{"compound": "InMe3 adsorbed on hydroxylated monoclinic HfO2(-111), with 2.3 terminal OH and 2.3 bridging OH per nm²", "system": "undissociated, 0.76 molecules/nm²", "method": "HSE06-D3//r²SCAN+rVV10", "remark": "not checked against measurements", "adsorption energy (negative if bound) [eV]": -1.41}
{"compound": "Al(CH3)3* on Al–Ni-terminated NiAl(110) with 1.8 preadsorbed Cp groups per nm²", "system": "simulation cell of 1.64 nm² in the surface plane", "method": "optB88-vdW//rev-vdW-DF2", "remark": "the same calculation in rev-vdW-DF2 missed its lab check on clean surfaces", "adsorption energy E_ads (negative = bound) [eV]": -1.13}
{"compound": "SiH3(NiPr2) adsorbed on 4H-SiC(0001), with one OH on each top Si atom", "system": "coverage 1.02 per nm², intact", "method": "ωB97M-V//r²SCAN+rVV10", "remark": "not checked against measurements; an idealized termination", "adsorption energy (negative if bound) [eV]": -0.61}
{"compound": "N2H4 on O-precovered Ir(111) (quarter monolayer, fcc hollows, 2×2 periodicity)", "system": "undissociated, 0.98 molecules/nm²", "method": "r²SCAN+rVV10", "remark": "not checked against measurements", "adsorption energy (negative if bound) [eV]": -2.03}